Computed values

HSE06+D3 run on rhombohedral I1 Sb1 Te1 (R3m) finished: calculated E_gap = 1.1 eV [experiment: I1 Sb1 Te1 (phase not stated): optical gap 1.28 eV (in the basal plane, light polarised E perpendicular to c)]
r2SCAN meta-GGA run on rhombohedral Ga2 Li2 Pt1 (R-3m) finished: calculated E_gap = 0.0 eV
r²SCAN+rVV10 run on trigonal I5 La3 Li2 (P-3m1) finished: calculated E_gap = 0.0 eV
r2SCAN meta-GGA run on DyIr2Be3 (P6/mmm) (remark: 4f levels left out) finished: calculated E_gap = 0.0 eV
HSE06 hybrid DFT run on orthorhombic Al1 Br1 Se1 (Pmn21) finished: calculated E_gap = 4.1 eV
HSE06 hybrid DFT run on rhombohedral B6 Cs1 O12 Ta1 (R-3) finished: calculated E_gap = 6.4 eV
GGA-PBE run on rhombohedral Na1 O6 V1 W1 (R3) finished: calculated E_gap = 2.1 eV
DD-r²SCANH with spin-orbit coupling run on trigonal Cu1 Se2 Y1 (P3m1) finished: calculated E_gap = 1.9 eV
HSE06 hybrid DFT run on trigonal Ba1 Ga1 H1 Si1 (P3m1) finished: calculated E_gap = 1.0 eV
HSE06 hybrid DFT run on orthorhombic N1 Na2 O2 V1 (C2221) finished: calculated E_gap = 2.9 eV
HSE06 hybrid DFT run on monoclinic Cu3 K1 Te2 (C2/m) finished: calculated E_gap = 1.1 eV
HSE06 hybrid DFT run on K2In2Al3F13 (C2/m) finished: calculated E_gap = 3.2 eV